With r²SCAN with HSE06 band edges, we obtain for antisite Mg on the Ag sublattice in Ag2MgS4Sn (I-4) (2a site at x = 0, y = 0, z = 0, growth conditions giving the lowest defect formation energy) (remark: further charges may be stable) a formation energy with Fermi level in mid gap of 0.29 eV.
With DFT-HSE06, we obtain for a substitutional Si impurity at the B site neighboring a substitutional O impurity at the N site in c-boron nitride a binding energy (positive if they attract) (Fermi level at the valence band's top) of -0.93 eV, a binding energy (positive if they attract) (Fermi level at mid-gap) of -0.93 eV, a binding energy (positive if they attract) (Fermi level at the conduction band's bottom) of 1.90 eV and a binding energy (positive if they attract) (between neutral defects) of 2.38 eV.